DFT results

compound  space group  system  functional  remark  CBM effective mass [m_e]
Ag4BrCl3  P-43m  -  DFT-r2SCAN  -  0.30
LaSc2GaO6  R3  -  AM05  doubtful  3.94
MoO3-II  P21/m  -  r²SCAN+rVV10  -  1.07
β-GaS  P63/mmc  sheet, 2 layers  PBEsol+D3  -  0.49
SnPtSSe3  Pm  2D form, 2L  r²SCAN+rVV10  -  0.94
AlIn3P4  P-43m  -  DFT-PBEsol  -  0.11
NaLiAl2O4 (sodium lithium aluminum oxide)  C2/m  -  DFT-PBE  -  0.44
alpha-GeS  -  2D form, 1L  DFT-r2SCAN  doubtful  0.26
SnBiSbTe4  R3m  -  PBE+rVV10L  doubtful: the gap is so narrow that the bands may be inverted  0.11
CaSrZr2O6 (calcium strontium zirconium oxide)  Amm2  -  BLYP  -  0.88
Ga4TeSeS2  Cm  -  DFT (LDA)  -  0.17
Sr6AlInN6 (strontium aluminum indium nitride)  P-6  -  DFT-PBEsol  -  0.18
In3AlGa2Se6 (indium aluminum gallium selenide)  -  2D form  DFT-PBEsol  -  0.18
GeSb2Se4  R3m  -  rev-vdW-DF2  doubtful: the gap is so narrow that the bands may be inverted  0.15
Bi3SbSe2Te4  Cm  -  GLLB-SC  -  0.13
NaBiO3 (sodium bismuth oxide)  R-3c  -  DFT-r2SCAN  -  0.69